Calculated properties

Compound, Symmetry, System, Theory, Remark, Result
polar orthorhombic hafnium dioxide, Pca2_1, "vacancy-Si pair (V_Hf–Si_Hf), q = -4, point group C1", PBEsol at r2SCAN's lattice, -, shortest Si–O bond length at the defect 1.592 Å
Si(100)-2×1 fully covered by F-Si-Si-F dimers, -, "one impact of a neutral 50 eV Ar atom, at normal incidence onto a 0 K slab, aimed 0.1 Å from the highest Si, flight line 0.59 Å from F (1.5 Å above the top) and 0.10 Å from Si (at the top), depth below the top host atom, heights above it negative", r2SCAN molecular dynamics, "one trajectory, not a mean", nearest-neighbor distance dNN of the projectile at 25.8 fs 1.96 Å; nearest-neighbor distance dNN of the projectile at 34.4 fs 1.93 Å; nearest-neighbor distance dNN of the projectile at 73.3 fs 2.84 Å; nearest-neighbor distance dNN of the projectile at 114.2 fs 2.78 Å; nearest-neighbor distance dNN of the projectile at 149.9 fs 2.88 Å; nearest-neighbor distance dNN of the projectile at 203.9 fs 3.39 Å
a-Ta3N5, -, "reaction Ta-N + H2 → Ta-H + H-N of one molecule with one Ta-N bond, activated complex, typical 2.15 Å Ta–N bond, attacked Ta bonded to 6 N, the N that leaves bonded to 4 Ta at 77°, 103° and 163° to the bond", r2SCAN+rVV10, a learned potential made the glass; the attacked bond doesn't fully break, "imaginary vibrational frequency with the remaining glass atoms frozen 589 cm⁻¹; separation between the Ta under attack and the departing N 2.22 Å; Ta(attacked)–H(attacking, from the molecule) distance 1.90 Å; distance between the attacking H of the molecule and the transferred H 0.88 Å; N···H distance (leaving atom to transferred atom) 1.52 Å"
O/RuAl(110) with 8.0 O atoms nm⁻² adsorbed on the originally clean surface, -, "reaction 1/2 O2(g) → O(surface), cell area 1.00 nm²", rev-vdW-DF2//r2SCAN+rVV10, "r2SCAN+rVV10 missed its lab check; a rebuilt layer, which a real surface needn't reach; r2SCAN+rVV10's magnetism here may be an artefact", mean energy of reaction for raising the coverage from 4.0 per nm² to this value -3.58 eV
aluminium nitride, P6_3mc, "ordered C-for-N substitution (1 per 8 N sites), Al8N7C on the wurtzite lattice, uncharged Cm cell, tensile loading in the [0001] direction, other stresses held at zero", DFT-r2SCAN, "the structure may change to another form before the highest stress; the cell distorts with no load, and only one orientation of that was followed", lateral strain normal to both the tensile axis and [11-20] at 5.9% elongation -0.8 %; lateral strain normal to both the tensile axis and [11-20] at 8.4% elongation -1.0 %; lateral strain normal to both the tensile axis and [11-20] at 10.9% elongation -1.3 %; lateral strain normal to both the tensile axis and [11-20] at 13.4% elongation -1.4 %; lateral strain normal to both the tensile axis and [11-20] at 15.9% elongation -1.4 %
LiNbO3-type lithium metatantalate, -, Br on the O site, DD-RSH-CAM, an unsure finite-size correction; this method missed its lab check, transition level ε(3+/5+) measured from the VBM 2.05 eV; transition level ε(3+/5+) measured down from the CBM 4.49 eV
low-cristobalite SiO2(101) with 4.9 single silanol groups per square nanometre, -, "reaction O-WCl4* + NH3 → O-WCl3(NH2)* + HCl (co-reactant's ligand exchange; following O-H* + WCl5 → O-WCl4* + HCl; the grafted W is bonded to one O and one OH of the surface), surface supercell of 1.63 nm²", r2SCAN+rVV10, not checked against measurements, "adsorption energy before reaction (negative if bound) -1.68 eV; E_rxn (separated products vs. separated reactants) 0.17 eV; E_rxn at the most stable site found (separated products vs. separated reactants) 0.04 eV; reaction energy to the adsorbed product state, referenced to the separated reactants, before desorption -0.33 eV; product desorption energy 0.50 eV"
transition state for diffusion of S into the stepped Rh(211) surface, -, "S coverage 1.4 atoms/nm², between the most stable subsurface sites at depths of up to 2.15 Å and 2.15–4.3 Å", rev-vdW-DF2, the saddle leads to a state with a displaced host atom, maximal displacement magnitude among host atoms 0.89 Å; energy cost of distorting the host lattice 3.18 eV
Al(CH3)2Cl adsorbed on the Al-terminated Al3Ti(110) surface pre-covered by 6.4 I nm⁻², -, A = 1.4 nm², optB88-vdW//rev-vdW-DF2, the same calculation in rev-vdW-DF2 missed its lab check on clean surfaces; the surface itself rearranges; the layer rearranges into a lower form than its reference; an adsorbed state may be short-lived; an adsorbate has partly split; it binds differently on the clean surface, adsorption energy penalty vs. the clean surface (positive = weaker binding) 0.46 eV
gas-phase ligand exchange Sb(N(CH3)2)3 + AlCl3 → Sb(N(CH3)2)2Cl + Al(N(CH3)2)Cl2, -, -, PBE0-D3(BJ)//ωB97X-D3(BJ), not checked against measurements, 298 K reaction enthalpy -33.6 kJ/mol
the reaction cyclo[CH(SiH3)CHCHCHCH]* → cyclo[CH(SiH2)CHCHCHCH]* + H* on Si/Ti-terminated Ti5Si3(0001), -, -, harmonic transition-state theory on RPBE//rev-vdW-DF2, the program warned about an electronic state; it probably has a faster way to split, "200 °C forward rate constant, log10(k/s⁻¹) 7.4; 300 °C forward rate constant, log10(k/s⁻¹) 8.3; 400 °C forward rate constant, log10(k/s⁻¹) 9.0; log10 of the site-normalized backward rate constant in s⁻¹ at unit coverages, 300 °C 0.5; common logarithm of the reaction probability per molecule striking the surface from the gas at 300 °C 0.0"
non-crystalline Ga-Zn oxide of metal composition Ga:Zn = 1:2, -, "Zn atom (bonded to 4 O at 1.91 to 2.06 Å) (the 3rd highest in coupling of 3 such), melt-quench model no. 4, without defects", r2SCAN with semicore states, such values missed their lab check; a learned potential made the glass, electric quadrupole interaction constant C_Q(⁶⁷Zn) -23.2 MHz
amorphous InGaZnO4 generated with a cooling rate of 270 K/ps, -, "O atom (neighbours Zn at 1.93 Å (which has 3 O), Zn at 2.02 Å (4 O), In at 2.10 Å (5 O), In at 2.25 Å (6 O); 2.25 Å from the defect) at an O vacancy (charge +2; the missing O was bonded to 1 In and 3 Zn; nearest metals Zn at 1.9 Å, Zn at 2.1 Å, In at 2.6 Å, Zn at 2.9 Å and Ga at 3.3 Å), spectrum broadened by 1 eV, photon energies calibrated using the experimental ZnO peak", r2SCAN with half a core hole, such values missed their lab check; a learned potential made the glass; includes a lasting rearrangement of the glass, O K-edge XANES onset energy at σ = 0.25 Mb 531.81 eV; center of mass of the O K-edge XAS spectrum between 528 and 548 eV 538.57 eV; O K-edge NEXAFS peak position (1st of 5) 533.4 eV; O K-edge XAS peak position (peak 2 of 5) 535.3 eV; O K-edge absorption peak energy (3rd of 5 peaks) 537.5 eV; O K-edge XANES peak energy (peak 4 of 5) 540.0 eV
"hydroxylated α-Al2O3(0001), with 15.3 bridging OH per nm²", -, "band of the bend of OH bonded to two Al (the highest in wavenumber of 3 such; 2 modes per cell) at the reacting site after the step O-H* + (O)2HfCl2* → (O)3HfCl* + HCl (earlier: HfCl4 binds at O-H and loses Cl as HCl, then the grafted group loses Cl as HCl to another O-H), 1.4 nm² cell", rev-vdW-DF2, such values missed their lab check in r2SCAN+rVV10; the product may have lower forms, harmonic band position averaged over modes with intensities as weights 1032 cm⁻¹
Mo, Im-3m, "cleavage through a sheet of interstitial B in the (100) plane, 2.52 B per nm² or 1 per 4 primitive cells of the plane, neutral cell, cut between atomic planes 1.58 Å apart", DFT-r2SCAN, not checked against measurements; r2SCAN probably overstates the clean faces' magnetism, "change in rigid work of separation per B atom relative to the pure crystal -1.70 eV; theoretical cohesive strength for rigid-block separation 40.2 GPa; change in peak cohesive stress (σ_max − σ_max,pure)/σ_max,pure -6.1 %"
hexagonal ruthenium metal, P6_3/mmc, "(0001) cleavage with Ta replacing Ru atoms at the fracture plane, Ta in the uncleaved crystal, Ta areal density 5.26 nm⁻², i.e. 1 per 3 primitive 2D cells, uncharged cell, interlayer spacing 2.13 Å at the cut", DFT-r2SCAN, -, QTAIM atomic charge q(Ta) 1.35 e; minimum Ta-Ru distance 2.701 Å; out-of-plane expansion at the sheet 0.14 Å